At the r2SCAN+rVV10 level, a surface Mo atom (bonded to O and 10 Mo, and to C of the adsorbate; 1.1 Å below the adsorbate-free surface's top heavy atom; one of 2 alike) beside reacted AlMe2(OiPr) (split into C4H10AlO (on Mo and O) and CH3 (on Mo)) on Mo(110)-(2×1)-O (θ = 1/2, 3-fold hollow sites) (coverage 0.89 per nm²) (remark: other products may be lower) shows a length of the Mo–O bond of 2.23 Å, a shortest Mo–Mo bond length of 2.59 Å, a length of the longest molybdenum–molybdenum bond of 3.29 Å and an interatomic distance of the Mo-C bond (substrate to adsorbate) of 2.64 Å.
According to r2SCAN+rVV10, a Mo atom (in ClMoO2; bonded to 2 O and Cl, and to Al of the surface) of the adsorbed product of the step MoO2Cl2 → MoO2Cl* + Cl* on bare Al(111) (coverage 0.91 per nm²) (remark: not fully relaxed in its magnetic state; the product may have lower forms) has a length of the Mo–O bond of 1.83 Å, a length of the Mo–Cl bond of 2.31 Å, a bond length between adsorbate Mo and surface Al of 2.53 Å and a height along the surface normal, measured from the adsorbate-free slab's topmost heavy atom of 2.1 Å.